Formula, Symmetry, System, Theory, Remark, Result
AuRb, Pm-3m, -, the Wannier-Mott model (on r2SCAN's masses and permittivity), by the Wannier-Mott model, calculated Eb of the optical-gap exciton 0.05 eV
Tb8P2S7, P-31m, -, r2SCAN, -, mean atomic volume 23 A^3/atom
HfSr2Si2O8, R-3m, -, r2SCAN+rVV10, -, magnetic moment 0.0 μB per atom
Al2BeSiO6, Pnma, -, r2SCAN, -, K0 252 GPa
InHg2LiTe4, I-4, temperature: 300, Boltzmann equation in r2SCAN, -, "average lattice thermal conductivity at 300 K from the Boltzmann transport equation with r2SCAN 0.70 W m-1 K-1; lattice thermal conductivity along the least conductive direction at 300 K (BTE, r2SCAN) 0.63 W m-1 K-1; κL anisotropy (max/min) at 300 K from the r²SCAN phonon BTE 1.18; ⟨Γ/ω⟩ (phonon BTE, r2SCAN, 300 K) 5.21 %; fraction of the phonon thermal conductivity carried by interband tunneling at 300 K (r2SCAN BTE) 9.48 %"
TaZr3Sc3N8, C2/m, -, r2SCAN, -, mean atomic volume 12 A^3/atom
Sr2LaY2Se4I2, P3m1, -, r2SCAN+rVV10, -, width of the transparency window above the lowest plasmon 0.00 eV; spectral width of the hyperbolic region 0.51 eV; CIELAB chroma 12; CIELAB lightness 34; red–green coordinate a* 12; b* 1
TlPO3, Pnma, -, r2SCAN+rVV10, -, magnetic moment 0.0 μB per atom